ZnO (wurtzite), Mg content 50% of all cation sites, Mg in alternate (0001) layers only, stress-free conditions, Zn$_{24}$Mg$_{24}$O$_{48}$ computational cell, concerted polarization reversal of the whole cell via the layered hexagonal geometry; r2SCAN+rVV10 (remark: this method missed its lab check; real films switch at far lower fields); ideal coercive field from the steepest point of the switching energy profile, forward: 9.8 MV/cm; E$_{c}$,int from the path's maximum slope, backward direction: 9.9 MV/cm